Computed values

beta-MnSe
functional: r2SCAN
net moment: 0.00 μB/atom

Li3PaNp2Te6 (C2/m, #12)
functional: r2SCAN+rVV10
net moment: 0.83 μB/atom